Simulation summary

ordered AlP0.75As0.25 (Pmm2), Pb_{Al} center (next to 4 P), sublattice concentration 1/16 by DFT-r2SCAN -> net spin moment of the cell 0.988 μB, largest spin moment on one atom 0.116 μB
Au1 Nb2 Ru2 (P4/mbm), neutral Nb_{Au} center, periodic cell with 30 atoms by DFT-r2SCAN -> density of states within about 0.4 eV of the Fermi level 0.691 states/eV per atom
Mg1 Pt1 Zr2, film with its surfaces parallel to the (110) planes, approximately 12 Å thick, with In on the outermost Mg sites by DFT-PBEsol -> mean distance to the nearest neighbour 2.824 Å, height between the outermost atoms 9.585 Å, distance from a replaced site to the nearest atom of the rest of the film 2.867 Å
P2 Pd1 W1 (P63/mmc), (11-20) face, 8.5 Å slab by vdW-DF3-opt2 (remark: doubtful: it includes the strain energy of another functional's geometry) -> surface energy 1.92 J/m²